| Crystal | Space group | Functional | Total magnetic moment per atom [μB/atom] |
|---|---|---|---|
| C14H18CoN12O8 | No. 2 | r²SCAN+rVV10 | 0.06 |
| LaY2Al2 | No. 127 | r²SCAN | 0.00 |
| Ba2TiVO6 | I4/mmm | r²SCAN+U | 0.00 |
| YCrNpO6 | P-31c | r²SCAN | 0.44 |